Calculated properties

Task: estimate the r2SCAN+rVV10 shifted to the HSE06 gap result for Li2(NH3)8Te2 (P-1).
Answer: RI at 589 nm (vibration direction 24° from b) 1.76, refractive index at 589 nm for light polarized at 24° to a 1.79 and index of refraction at 589 nm for light polarized 45° from the c-axis 2.03

Task: estimate the r2SCAN+rVV10 shifted to the HSE06 gap result for ordered Cs2.5Na0.5As (P6_3/mmc, No. 194).
Answer: ordinary index no at 589 nm (E ⊥ c) 2.73 and refractive index along the c axis at 589 nm 2.71

Task: estimate the r2SCAN+U+rVV10 shifted to the HSE06 gap result for TlAgFe2Br8 (C2/m, No. 12).
Answer: index of refraction at 589 nm for light polarized 31° from the c-axis 2.27, refractive index at 589 nm for light polarized at 51° to a 2.35 and RI at 589 nm (vibration direction 33° from b) 2.36

Q: What does r2SCAN shifted to the HSE06 gap give for La2TiO5 (Pnma)?
A: The index of refraction along a at a wavelength of 589 nm is 2.03, the refractive index n along [010] at λ = 589 nm is 2.04 and the refractive index along the c axis at 589 nm is 2.04.

Q: What does r2SCAN shifted to the HSE06 gap give for Ga2Mo3O12 (Pbcn, No. 60)?
A: The index of refraction along a at a wavelength of 589 nm is 1.93, the refractive index n along [010] at λ = 589 nm is 1.94 and the refractive index along the c axis at 589 nm is 1.94.

Q: What does r2SCAN+rVV10 shifted to the HSE06 gap give for Rb5H4Cl (Immm, No. 71)?
A: The index of refraction along a at a wavelength of 589 nm is 1.63, the refractive index n along [010] at λ = 589 nm is 1.64 and the refractive index along the c axis at 589 nm is 1.63.

Task: estimate the r2SCAN+rVV10 shifted to the HSE06 gap result for BaCaCdSe3 (Cmcm).
Answer: index of refraction along a at a wavelength of 589 nm 2.54, refractive index n along [010] at λ = 589 nm 2.53 and refractive index along the c axis at 589 nm 2.53

Q: What does r2SCAN+U shifted to the HSE06 gap give for orthorhombic VO(SO4)?
A: The index of refraction along a at a wavelength of 589 nm is 2.08, the refractive index n along [010] at λ = 589 nm is 1.79 and the refractive index along the c axis at 589 nm is 1.78.
Measurements on VO(SO4) (phase not stated) find a refractive index of 1.731 (at 589 nm, least principal value) and a refractive index of 1.778 (at 589 nm, middle principal value).

Task: estimate the r2SCAN+rVV10 shifted to the HSE06 gap result for Rb2IBr8 (P-1, No. 2).
Answer: index of refraction at 589 nm for light polarized 25° from the c-axis 1.06, refractive index at 589 nm for light polarized at 30° to a 1.89 and RI at 589 nm (vibration direction 12° from b) 3.38

Task: estimate the r2SCAN+rVV10 shifted to the HSE06 gap result for RbLiBrCl (Cmcm).
Answer: index of refraction along a at a wavelength of 589 nm 1.66, refractive index n along [010] at λ = 589 nm 1.66 and refractive index along the c axis at 589 nm 1.65

Task: estimate the r2SCAN shifted to the HSE06 gap result for Y4TiO4Se4 (C2/m, No. 12).
Answer: refractive index n along [010] at λ = 589 nm 1.88, index of refraction at 589 nm for light polarized 10° from the c-axis 2.52 and refractive index at 589 nm nearly parallel to a* 2.60

Q: What does r2SCAN shifted to the HSE06 gap with spin–orbit coupling give for C6H16Br4N2Pb (P2_1/c, No. 14)?
A: The RI (589 nm, ⊥ bc plane) is 1.88, the refractive index n along [010] at λ = 589 nm is 1.95 and the refractive index along the c axis at 589 nm is 1.98.